| Crystal | Symmetry | Case | Theory | Remark | net magnetic moment μ [Bohr magnetons per atom] | expt. |
|---|---|---|---|---|---|---|
| CoNiAl2 | P4/mmm | - | PBE | - | 0.18 | - |
| RhCo2 | P-6m2 | - | WC | - | 1.36 | - |
| Rb3Cr2F9 | P63/mmc | - | PBE+U | - | 0.00 | - |
| Mg2MnZnO4 | P4mm | - | PBE | not the ground state | 0.61 | - |
| AgNi | P3m1 | - | r2SCAN | - | 0.31 | - |
| VZrSe4 | - | isolated sheet | PBE+rVV10L | - | 0.19 | - |
| tetragonal Mn2Sb | P4/nmm | uniaxially strained by +3% along [001], zero transverse strain | r2SCAN | - | 0.00 | unstrained Mn2Sb (P4/nmm): saturation moment per atom 0.624 μB |
| VOBr | - | isolated sheet, uniaxially strained by +1% along a shortest lattice vector | PBEsol | - | 0.67 | - |
| LiTi2Ni6O13 | R-3 | - | PBE+U | - | 0.32 | - |
| K2ZnMnF7 | Imma | - | PBE+U | - | 0.36 | - |
| CoAu2Cu | C2/m | - | SCAN | - | 0.48 | - |
| Ba2FeTaO6 | Fm-3m | - | PBE | - | 0.50 | - |
| Ca2Cr2O5 | Pbam | - | r2SCAN+rVV10 | not the ground state | 0.67 | - |
| Gd2GeSi3 | Pnma | - | PBE+U | - | 0.00 | - |
| Mn2SeTe | P-6m2 | - | PBE | - | 0.00 | - |
| GeMnAlO4 | Pnma | - | PBE+U | - | 0.00 | - |
| MnPb | P213 | - | SCAN | - | 1.86 | - |
| BiVSe4 | P-6m2 | +0.5% biaxial strain in the (0001) plane | AM05 | - | 0.14 | - |
| Cd3MnO4 | Pm-3m | ε_[001] = -3%, uniaxial | PBEsol | - | 0.00 | - |
| MgCr4O8 | F-43m | - | PBE | - | 0.77 | - |
| RbPtCrF7 | Cmcm | - | r2SCAN | - | 0.40 | - |
| LiFeS2 | P-3m1 | - | rev-vdW-DF2 | - | 0.25 | - |
| Al5Co2MnPtNi | Pm | fixed Fe5Co2MnPtNi cell | PBE | - | 0.11 | - |
| NaMnO2 | P-1 | (001)-plane biaxial strain: -1% | PBE | - | 0.00 | - |